crystal	space group	system	method	remark	result
tetragonal hafnium silicate (HfSiO4)	I41/amd	cobalt incorporated on the hafnium sublattice, global-minimum configuration found for each charge state	HSE06	the supercell may bias an open shell's anisotropy; not checked against measurements	formation energy change ΔE_form of the defect in charge state 0 for a -1.5% hydrostatic change in cell volume -75 meV; formation energy change ΔE_form of the defect in charge state 0 for a +1.5% hydrostatic change in cell volume 58 meV; formation enthalpy change of the defect in charge state 0 with -2% equibiaxial strain in the (001) plane -294 meV; formation enthalpy change of the defect in charge state 0 with +2% equibiaxial strain in the (001) plane 136 meV; strain-induced shift in formation energy for the lowest-energy defect orientation, uniaxial stress along [100], -1% strain, q = 0 -83 meV; strain-induced shift in formation energy for the lowest-energy defect orientation, uniaxial stress along [100], +1% strain, q = 0 20 meV
amorphous HfO2 with 6.7 OH per nm²	-	C atom (in C8H25N4Zr; bonded to 3 H and N; one of 8 alike) of reacted Zr(NMe2)4 (turned into C8H25N4Zr (with H from the slab, on Hf and O)), coverage 0.84 per nm²	HSE06 ΔSCF on r²SCAN+rVV10 geometries	not checked against measurements; one small patch, and a learned potential made the glass; other products may be lower	C 1s CLS relative to gas-phase Zr(NMe2)4 reference (C bonded to 3 H and N, mean over 8 atoms) -0.46 eV
a-GaZnO (Ga:Zn = 5:1)	-	Ga atom (neighbours O at 1.84, 1.89, 1.89, 1.93 and 2.23 Å; nearest metal Ga at 2.86 Å; 3.77 Å from the defect) at an O vacancy (charge +2; the missing O was bonded to 3 Ga; nearest metals Ga at 2.1 Å, Ga at 2.6 Å, Ga at 2.7 Å, Ga at 2.9 Å and Ga at 3.8 Å)	r²SCAN	not checked against measurements; a learned potential made the glass; includes a lasting rearrangement of the glass; without the cell's charged background, about 0.2 eV higher per unit of positive charge; with the core hole its sign may differ	Ga 1s XPS binding energy shift (initial-state approximation) referenced to the mean of all Ga sites in the defect-free film 0.07 eV; defect-induced initial-state shift in the Ga 1s binding energy of the same atom 0.62 eV
ZrAl3	I4/mmm	cleavage on the (110) plane, D023 structure, a cut that shares one atomic plane's atoms between the two sides, with Al outermost on both sides	r²SCAN	r2SCAN probably overstates the clean faces' magnetism; this cut was chosen for its relaxed work, and a flat one may break fewer bonds	max. atomic magnetic moment (rigid opening displacement δ = 2.6 Å) 0.14 μ_B; max. atomic magnetic moment (rigid opening displacement δ = 3.6 Å) 0.16 μ_B; maximum local magnetic moment at large rigid separation 0.18 μ_B
aluminum-doped ZnTe (F-43m) with a dopant concentration of 5.6×10²⁰ atoms/cm³ (3.12% of the zinc replaced)	-	periodic dopant array, charge state q = 0, cell fixed to the undoped r2SCAN+rVV10 lattice, no SOC	HSE06 on r²SCAN geometries	not checked against measurements	EF relative to the CB edge (undoped host, rigid bands, equal number of added electrons) 0.616 eV; Fermi-level density of states N(EF) for the same number of electrons in rigid host bands 3.4e+21 per eV per cm³
O vacancy close to the o-HfO2(100)/a-Al2O3 heterointerface	-	depth 0.1 Å into o-HfO2 measured from interface 2, 1 Al + 2 Hf coordination	HSE06	one site in one model; includes a wider rearrangement of the stack; this method missed its lab check; includes rebonding	1D configuration coordinate offset ΔQ, charge states 0/-2 11.4 amu^½ Å
trigonal ditungsten carbide (W2C)	P-31m	V_W–F complex, F coordinated by 3 W and 1 C, vacancy formation energy included, F referenced to F2 gas and removed W to elemental W	r²SCAN+rVV10 on rescaled r²SCAN geometries	not checked against measurements	energy of solution ΔE_sol (ZPE not included) -0.61 eV; ZPE-corrected solution energy (ZPE from r2SCAN) -0.58 eV
Ge (Fd-3m) with Cd on 1.56% of the Ge sites (6.8×10²⁰ cm⁻³)	-	periodic array of neutral dopants, at the undoped r2SCAN lattice, no spin-orbit coupling, conduction band edge taken at L	HSE06 on r²SCAN geometries	this method missed its lab check; the band is ill-defined at some k-points; the mass is rough, as the band is strongly mixed	optical effective mass of holes m*_opt 0.330 m_0; unscreened free-carrier plasma energy 2.39 eV
atomic F on the Al-terminated θ-CuAl2(001) surface	-	1.4 F atoms/nm², most stable site	rev-vdW-DF2	this method missed its lab check on pure metals; not fully relaxed	F adsorption energy relative to gas-phase HF − ½ H2, negative when exothermic -1.77 eV
adsorbed Ir(C2H4)2(acac) on iridium (111) carrying 11.2 Al adatoms/nm²	-	1.61 nm² cell, acac: acetylacetonate	rev-vdW-DF2	the surface itself rearranges; an adsorbed state may be short-lived; the search may have missed a lower arrangement of the layer	minimum adsorbate–surface Ir–Al distance 2.58 angstrom; minimum adsorbate–surface O–Al distance 1.79 angstrom; minimum adsorbate–surface C–Al distance 2.03 angstrom; d_max(Ir-C) within the adsorbate 2.31 angstrom; length of the longest C-C bond within the adsorbed species 1.55 angstrom; d_max(C-O) within the adsorbate 1.55 angstrom
tetragonal GaAlSb2	P-4m2	beryllium incorporated on the aluminum sublattice, alloy with an ordered atomic arrangement	DD-RSH-CAM	-	nearest-neighbor Be-Sb distance (charge state -1) 2.46 angstrom; off-centre displacement of the Be atom at charge -1 0.01 angstrom
cubic silver (Ag)	Fm-3m	bound vacancy–nitrogen pair, N adjacent to 5 Ag, relative to the vacancy-free host and N2 gas	PBEsol on rescaled r²SCAN geometries	not checked against measurements; a site further from the vacancy may bind it more	energy of solution ΔE_sol (ZPE not included) 3.73 eV; ZPE-corrected solution energy (ZPE from r2SCAN) 3.71 eV
hydroxylated wurtzite ZnO(0001), with 5.6 bridging OH per nm²	-	etch step *Zn + *OH + HF(g) + HF(g) → *Zn-F + HF(g) + H2O(g) (HF turning OH into H2O, with a second HF as the proton's relay), 1.08 nm² cell	RPBE//r²SCAN+rVV10	not checked against measurements; the polar slab has an unscreened field; the product is barely a minimum	final-state energy relative to the separated reactants (products still adsorbed) -1.64 eV; ΔE_des for removal of both gas-phase products 1.15 eV
hydroxylated (0001) surface of α-Al2O3 with a bridging OH coverage of 15.3 per nm²	-	ordered monolayer of the silanetriol C11H27NO3Si (O-H* + R-Si(OH)3 → O-Si(OH)2R* + H2O, R = 11-aminoundecyl), 5.11 molecules per square nanometre, with 1 in the computational cell	BEEF-vdW on rev-vdW-DF2 geometries	not checked against measurements; the silanes aren't cross-linked	energy of reaction per attached molecule starting from the unfunctionalised substrate and the gas (negative if downhill) -0.31 eV
hexagonal La2O3	P-3m1	Cr on La's site, charge -2, spin 5/2, about C1 symmetry, nucleus: Cr with 2 O at 2.03 Å, part of the defect and with the most spin	HSE06	this charge is never the stable one; the ground state is unsure	site spin magnetisation (Voronoi-cell integration) 4.438 electrons; atomic s spin population ρs (PAW sphere) 0.094 electrons; p-orbital spin population in the atom's PAW sphere 0.030 electrons; integrated d spin density inside the atomic PAW sphere 3.981 electrons
tetragonal MgZnSe2	P-4m2	sulfur incorporated on the selenium sublattice, ordered alloy, chemical potentials referenced to the elemental phases	HSE06	not checked against measurements	defect formation energy at mid-gap -0.25 eV; most stable charge state with the Fermi level at midgap 0.00 e; formation energy at the VBM for charge state 0 -0.25 eV
amorphous InGaZnO4 surface with 6.9 OH groups per nm²	-	band of the O-H stretch of OH bonded to two Zn (mixed with the O-H stretch of OH bonded to Ga and In; one mode per cell) at the reacting site after the step O-H* + O-SiH3* → (O)2SiH2* + H2 (earlier: SiH3(NiPr2) binds at O-H and loses NiPr2 as HNiPr2), cell area 1.2 nm²	r²SCAN+rVV10	one small patch, and a learned potential made the glass; the product may have lower forms	avg. bond length (stretching bonds) 0.964 angstrom; Cartesian force constant of the bonded pair projected onto the bond axis 49.0 eV/Å²; share of the assigned vibration in the band 80 %
interstitial Ga impurity in hydrogenated silicon carbonitride dielectric (amorphous SiCN:H, [H] = 21 at.%)	-	charge state 0, ground-state site in each structural model, averaged over models	r²SCAN+rVV10 on r²SCAN geometries	not checked against measurements; the glass is a bond-switching model; the guest binds to a flaw of the glass in some cells; the glass settled further in some cells	solution energy relative to bulk Ga 0.78 eV; insertion energy relative to an isolated Ga atom -2.25 eV
a-GaZnO (Ga:Zn = 1:2)	-	Zn atom (neighbours O at 1.91, 2.00 and 2.09 Å; nearest metal Zn at 2.61 Å; 2.27 Å from the defect) at an O vacancy holding one H (charge 0; as H on metal; the missing O was bonded to 1 Ga and 3 Zn; nearest metals Ga at 2.0 Å, Zn at 2.0 Å, Zn at 2.3 Å, Zn at 2.4 Å and Ga at 3.6 Å)	r²SCAN	not checked against measurements; a learned potential made the glass; the isotropic part lacks core polarization; this form is never the stable one in HSE06	Fermi contact term a_iso for ⁶⁷Zn 317 MHz; smallest-magnitude ⁶⁷Zn A-tensor principal component 304 MHz; zinc-67 principal hyperfine parameter A of intermediate magnitude 305 MHz; largest-magnitude principal value of the ⁶⁷Zn hyperfine tensor 342 MHz
gaseous [LiF]2	-	name: lithium fluoride dimer	binary-encounter-Bethe (BEB) theory on G0W0 levels//ωB97X-D3(BJ)	not checked against measurements	electron-impact TICS at 200 eV 4.83 Å²; electron-impact TICS at 500 eV 3.12 Å²; electron-impact TICS at 1000 eV 1.97 Å²
baddeleyite (zirconia)	-	nitrogen–tantalum defect pair (N_O–Ta_Zr), charge +1, spin 1/2, on the O site with 3 Zr at a mean 2.09 Å, about C1 symmetry, nucleus: Zr with 6 O at 2.03 to 2.26 Å and 1 N at 2.25 Å, 2.25 Å from the atom with the most spin	HSE06	hardly checked against measurements for such a metal; this charge is never the stable one; the isotropic part is numerically unsure by about 3 MHz; the isotropic part lacks core polarization	⁹¹Zr isotropic hyperfine coupling constant 8.47 MHz
a-GaZnO (Ga:Zn = 1:1)	-	O atom (bonded to 2 Ga and 1 Zn at 1.84 to 2.01 Å) (the higher in coupling of 2 such), non-defective cell, melt-quench realization 8	HSE06 on r²SCAN geometries	such values missed their lab check; a learned potential made the glass	¹⁷O C_Q 4.99 MHz
Σ3 (112)[1-10] symmetric tilt CSL boundary in CsCl-type IrAl with Ir substituted by Cl	-	1 solute atom per 0.88 nm²	r²SCAN	not checked against measurements	lowest segregation energy, referenced to a substitutional site in bulk IrAl (negative values favour segregation) -1.30 eV
α-cristobalite SiO2(101) with 4.9 single silanols per nm²	-	C atom (in C6H17N3Zr; bonded to 2 H and N) of the adsorbed product of the step O-Zr(NMe2)3* + H → O-Zr(NMe2)2(NMeCH2)* + H2 (earlier: Zr(NMe2)4 binds at O-H and loses NMe2 as HNMe2), coverage 0.61 per nm²	r²SCAN+rVV10	the product may have lower forms	length of the C–H bond 1.08 angstrom; length of the C–N bond 1.35 angstrom; z coordinate relative to the highest non-hydrogen atom of the slab without adsorbate 3.7 angstrom